Calculated properties

When RbGaGeCl6 [P312, No. 149] is calculated with PBEsol, the mean electron mass is 1.05 electron masses. When BiSbSSe2 [Cm, No. 8] is calculated with GAM, the mean electron mass is 0.20 electron masses. We ran HSE06 on RbK2TlCl4 [P2/m, No. 10] and found that its mean electron mass is 0.67 electron masses. When Pb3Hf2TiO9 [P3m1, No. 156] is calculated with PBEsol (remark: doubtful), the mean electron mass is 0.41 electron masses.